Relaxed structures from a DFT study of the gas-phase silylation Ti(CH3CH(CH3)O)4 + Si2H6 → Ti(CH3CH(CH3)O)3(SiH3) + SiH3OCH(CH3)2

They can include metastable forms and fragments. Learned potentials proposed many of the starting structures.

A free molecule (9 C, 24 H, 3 O, 1 Si and 1 Ti atoms, singlet), relaxed in ωB97X-D3(BJ):
38
pbc="F F F"
Ti -0.23 -0.331 0.224
C 2.363 -2.349 -1.917
H 3.11 -2.425 -1.113
H 2.632 -3.059 -2.715
H 2.401 -1.328 -2.33
C 0.968 -2.642 -1.379
H 0.948 -3.664 -0.959
C -0.113 -2.517 -2.447
H 0.057 -3.238 -3.262
H -1.109 -2.704 -2.016
H -0.109 -1.501 -2.873
O 0.699 -1.752 -0.307
C 2.135 -0.567 2.735
H 2.833 -0.521 3.585
H 2.673 -0.256 1.824
H 1.812 -1.611 2.603
C 0.935 0.343 2.97
H 0.404 0.017 3.884
C 1.326 1.809 3.114
H 1.996 1.951 3.976
H 1.847 2.151 2.205
H 0.432 2.433 3.258
O 0.014 0.223 1.897
C -3.042 1.468 -1.83
H -3.962 2.068 -1.914
H -2.175 2.144 -1.898
H -3.002 0.766 -2.677
C -3.01 0.71 -0.508
H -3.878 0.028 -0.459
C -3.029 1.637 0.702
H -2.971 1.058 1.636
H -2.166 2.322 0.669
H -3.951 2.238 0.719
O -1.847 -0.104 -0.481
Si 1.036 1.49 -1.017
H 2.47 1.586 -0.6
H 1.052 1.278 -2.498
H 0.452 2.851 -0.802

The products' complex (12 C, 34 H, 4 O, 2 Si and 1 Ti atoms, singlet), relaxed in ωB97X-D3(BJ):
53
pbc="F F F"
Ti 0.062 0.176 0.272
C 1.032 -1.018 3.475
H 0.377 -0.266 3.938
H 0.432 -1.656 2.811
H 1.446 -1.645 4.279
C 2.174 -0.358 2.722
H 2.726 0.294 3.415
C 3.142 -1.356 2.102
H 3.584 -1.994 2.883
H 3.961 -0.829 1.587
H 2.617 -1.991 1.374
O 1.656 0.508 1.679
C -1.171 -3.369 0.475
H -1.002 -3.41 1.562
H -1.429 -4.38 0.124
H -2.026 -2.701 0.287
C 0.07 -2.845 -0.238
H 0.92 -3.519 -0.017
C -0.106 -2.763 -1.75
H -0.307 -3.759 -2.174
H 0.806 -2.363 -2.222
H -0.945 -2.096 -2
O 0.414 -1.576 0.285
C 0.04 3.44 -1.401
H 0.032 4.003 -0.456
H -0.905 2.884 -1.48
H 0.096 4.157 -2.235
C 1.228 2.488 -1.433
H 2.156 3.078 -1.326
C 1.324 1.659 -2.707
H 0.434 1.022 -2.819
H 2.215 1.013 -2.671
H 1.402 2.311 -3.591
O 1.18 1.617 -0.303
C -3.58 -0.426 -0.841
H -3.328 -1.412 -1.264
H -3.555 -0.497 0.256
H -4.606 -0.17 -1.148
C -2.599 0.631 -1.333
H -2.898 1.612 -0.92
C -2.552 0.717 -2.854
H -2.21 -0.24 -3.281
H -3.554 0.938 -3.255
H -1.867 1.51 -3.186
O -1.304 0.346 -0.837
Si -1.564 0.836 2.13
H -0.971 1.592 3.273
H -2.258 -0.35 2.725
H -2.656 1.709 1.593
Si 2.609 1.826 1.083
H 2.111 3.224 1.211
H 3.563 1.6 -0.041
H 3.579 1.797 2.241
